crystal, space group, case, experiment, method, remark, result
rhombohedral Sn₃P₄, R3̄m, "(112̄0) slab, 8.2 Å thin film", -, DFT (PBEsol), -, work function 4.7 eV
hexagonal ZrPtZn, P6̄2m, -, -, PET-MAD-S 1.6 (machine-learned potential), -, bulk modulus 151 GPa
BaAg2GeSeTe3, P1, -, -, hybrid DFT (HSE06), doubtful, computed largest energy gap near the Fermi level 0.691 eV
tetragonal Hf₂Pd₃Ag, P4mm, -, -, DFT (r2SCAN), -, formation enthalpy -0.7 eV per atom
triclinic La₈Ga₂Si, P1̄, "neutral Ga self-interstitial (Gaᵢ), 33-atom cell, chemical potentials of the pure elements", -, DFT-LDA, doubtful: it includes the strain energy of another functional's geometry, energy of formation -1.3 eV
tetragonal AgCu₂Ga₂, P4/mbm, "Zn dopant on a Cu site (Zn_{Cu}), 1-in-12 replacement", -, DFT (r2SCAN), -, ΔE_sub 0.5 eV
tetragonal YCrPt₆, P4/mmm, "neutral Y antisite on the Pt site (Y_{Pt}) (next to 8 Pt and 4 Y), 32-site supercell", -, PBEsol+DMFT, -, largest local d moment surviving at long times in the paramagnet 3.845 μ_B; maximum instantaneous local moment of a d shell 4.021 μ_B
Ca2MgHg3O6, C2/m, -, -, hybrid DFT (HSE06), -, computed energy gap 3.7 eV
monoclinic GaNbO₄, P2/c, "(010) slab, 16.7 Å thin film", -, hybrid DFT (HSE06), -, computed minimum vertical band gap 4.511 eV
CuMoO₄-III, -, -, -, Hartree-Fock, not the ground state, largest local magnetic moment (spin contribution) 0.937 μ_B
orthorhombic GaAl₂PAs₂, Immm, "(100) slab, 7.2 Å thin film", -, SevenNet-l3i5 (machine-learned potential), -, surface formation energy 0.5 J m-2
Ga7AlTe4Se4, P3m1, "Ge substituting for Ga (site 5 of 7), 1 in 21", -, DFT-LDA, doubtful, total magnetization of the cell 0.401 μ_B; largest local magnetic moment (spin contribution) 0.069 μ_B
rhombohedral CoCuAl₃, R3m, "(112̄0) slab, 4.1 Å thin film", -, SevenNet-l3i5 (machine-learned potential), -, surface formation energy 1.2 J m-2
Rh2O3(II)-type Ga₂O₃, -, "(100) slab, 7.4 Å thin film", "bulk Ga2O3 (β, C2/m): optical gap 4.7 eV (single crystal, (100) face, UV transmission)", hybrid DFT (HSE06), -, computed energy gap 4.2 eV
tetragonal Pt₃Cu₄, I4/mmm, "(100) slab, 5.5 Å thin film", -, hybrid DFT (HSE06), -, computed energy gap 0.0 eV
Hf4Nb2TiC7, Imm2, "Zr substituting for Nb (site 1 of 2), 1 in 4", -, hybrid DFT (HSE06), -, DOS within ~0.4 eV of E_F 0.167 states/eV per atom